## monoclinic HfO2 (P21/c), O vacancy defect next to F substituting for O, first O site 3-coordinate by Hf, mean 2.08 Å, second O site 3-coordinate by Hf, mean 2.08 Å, spin-only moments 1 μB (charge +2) and 0 μB (charge +1), charge +1 in a higher-lying local minimum
DD-r²SCAN results
remark: the pair isn't bound at some charges; such values missed their lab check
relaxation energy (charge +2, from the geometry of charge +1): 1.12 eV
Huang Rhys factor (charge +2, from the geometry of charge +1): 37
effective phonon energy (charge +2, along the +2/+1 configuration coordinate): 25 meV
relaxation energy (charge +1, from the geometry of charge +2): 1.05 eV
Huang Rhys factor (charge +1, from the geometry of charge +2): 35
effective phonon energy (charge +1, along the +2/+1 configuration coordinate): 24 meV

## 4H-SiC, Mo in an interstitial position, total magnetic moment 2 μB for q = +2 and 1 μB for q = +1
r2SCAN results
remark: the spin is unsure; such values missed their lab check
relaxation energy (charge +2, from the geometry of charge +1): 0.27 eV
Huang Rhys factor (charge +2, from the geometry of charge +1): 3.5
effective phonon energy (charge +2, along the +2/+1 configuration coordinate): 66 meV
relaxation energy (charge +1, from the geometry of charge +2): 0.28 eV
Huang Rhys factor (charge +1, from the geometry of charge +2): 3.5
effective phonon energy (charge +1, along the +2/+1 configuration coordinate): 68 meV

## HfZrO4 (Pc), Cu substituting for Hf, total magnetization (μB): 3 for q = +2, 4 for q = +1, metastable minimum for q = +2
HSE06 results
remark: the same atoms are lower as another defect; may be a broken-symmetry spin state; one charge is never the lowest (negative U); the spin is unsure; from an extrapolated curve; such values missed their lab check
relaxation energy (charge +2, from the geometry of charge +1): 0.95 eV
Huang Rhys factor (charge +2, from the geometry of charge +1): 29

## diamond cubic Si (Fd-3m), Ni on Si's site, net spin 0 μB at charge 0 and 1 μB at charge -1
r2SCAN results
remark: the spin is unsure; such values missed their lab check
relaxation energy (charge 0, from the geometry of charge -1): 0.11 eV
Huang Rhys factor (charge 0, from the geometry of charge -1): 6.3
effective phonon energy (charge 0, along the 0/-1 configuration coordinate): 17 meV
relaxation energy (charge -1, from the geometry of charge 0): 0.12 eV
Huang Rhys factor (charge -1, from the geometry of charge 0): 8.5
effective phonon energy (charge -1, along the 0/-1 configuration coordinate): 14 meV

## beta-Si3N4, antisite N on the Si sublattice, total magnetization (μB): 1 for q = 0, 0 for q = -1, metastable minimum for q = 0
HSE06 results
remark: such values missed their lab check
relaxation energy (charge 0, from the geometry of charge -1): 0.82 eV
Huang Rhys factor (charge 0, from the geometry of charge -1): 10
effective phonon energy (charge 0, along the 0/-1 configuration coordinate): 73 meV
relaxation energy (charge -1, from the geometry of charge 0): 0.91 eV
Huang Rhys factor (charge -1, from the geometry of charge 0): 10
effective phonon energy (charge -1, along the 0/-1 configuration coordinate): 82 meV

## wurtzite GaN (P63mc), interstitial Ir, net spin 0 μB at charge +3 and 1 μB at charge +2, in a metastable form at charge +2
HISS results
remark: one charge is never the lowest (negative U); such values missed their lab check
relaxation energy (charge +3, from the geometry of charge +2): 1.19 eV
Huang Rhys factor (charge +3, from the geometry of charge +2): 32
effective phonon energy (charge +3, along the +3/+2 configuration coordinate): 34 meV
relaxation energy (charge +2, from the geometry of charge +3): 1.11 eV
Huang Rhys factor (charge +2, from the geometry of charge +3): 33
effective phonon energy (charge +2, along the +3/+2 configuration coordinate): 31 meV

## α-quartz SiO2 (P3221), Sn substituting for Si, total magnetic moment 0 μB for q = 0 and 1 μB for q = -1
DD-r²SCAN results
remark: the same atoms are lower as another defect; such values missed their lab check
relaxation energy (charge 0, from the geometry of charge -1): 2.33 eV
relaxation energy (charge -1, from the geometry of charge 0): 1.85 eV

## InGaZnO4 (P2/m), Sn on In's site next to a vacancy of O, with its cations ordered, on the In site with 6 O neighbours at a mean 2.19 Å and the O site with 3 In + 1 Zn neighbours at a mean 2.12 Å, net spin 1 μB at charge +2 and 0 μB at charge +1
HISS results
remark: one charge is never the lowest (negative U); the pair isn't bound at some charges; such values missed their lab check
relaxation energy (charge +2, from the geometry of charge +1): 1.21 eV
Huang Rhys factor (charge +2, from the geometry of charge +1): 43
effective phonon energy (charge +2, along the +2/+1 configuration coordinate): 24 meV
relaxation energy (charge +1, from the geometry of charge +2): 1.08 eV
Huang Rhys factor (charge +1, from the geometry of charge +2): 37
effective phonon energy (charge +1, along the +2/+1 configuration coordinate): 24 meV